First-principles data

tetragonal Cu1 Ge2 Hf1 (space group P4/nmm, No. 129) by PET-OMAD-S (machine-learned potential) => volume 15.8 Å³ per atom
Ag6 Au5 Ga1, slab model of the (001) surface, thickness ≈ 12 Å, indexed as {110} in the underlying tetragonal cell, Li substituted for the outermost Ag by WC => calculated band gap 0.00 eV
tetragonal Ir2 Mg1 O6 (space group P4₂/mnm, No. 136), (001) facet, 18.5 Å slab by DFT (LDA) (remark: doubtful: it includes the strain energy of another functional's geometry) => surface energy 3.02 J/m²
rhombohedral H2 Hf1 Te1 (space group R3m, No. 160), (112̄0) facet, 10.6 Å slab by MS0 => electron affinity 3.67 eV